- H interstitial near the nitrided SiO2/4H-SiC interface on the polar (0001) and (000-1) faces, 2.1 Å into the 4H-SiC from interface 2, the C face, (000-1), of 4H-SiC against nitrided SiO2, bonded to 1 C at charge +1, bonded to 1 C at charge -1: TASK (remark: one site in one model; the same calculation in HSE06 missed its lab check) Hubbard U of the defect level, U_eff, with q = 0 as the middle charge state 0.29 eV
- Ga vacancy near the interface of Al2O3 on GaN(0001), GaN side of interface 1, the Ga-face (0001) of GaN facing Al2O3, 6.1 Å in, 4 N neighbours: HISS (remark: one site in one model; the defect moves or rebonds away from this site; not converged with the cell's size; the same calculation in HSE06 missed its lab check) Hubbard U of the defect level, U_eff, with q = +3 as the middle charge state 0.55 eV